According to DFT (PBEsol), sulfur substituting for phosphorus (S$_{P}$) (site 6 of 6) in Al$_2$Ga$_3$InP$_6$ (space group Pmm2, #25) (S doping level: 16.7%) has a calculated widest gap near the Fermi level of 1.086 eV and a calculated gap between filled and empty levels of 0.000 eV.

According to DFT (PBEsol), Ca$_4$Sr$_4$Si$_3$Ge (space group I4mm, #107) has a transverse speed of sound in a polycrystal of 2.580 km/s and an elastic Debye temperature of 273.6 K.

According to DFT (r2SCAN), Na$_2$KCsTeSe (space group Pm, #6) has a formation energy of -1.25 eV/atom.

According to DFT (r2SCAN), Ag$_4$BaAs$_2$ (space group P4$_2$/mnm, #136) has a lattice constant a of 8.314 Å, a lattice constant c of 4.360 Å, a density of 7.919 g/cm³, a mean distance to the nearest neighbour of 2.816 Å and a shortest distance between two atoms of 2.733 Å.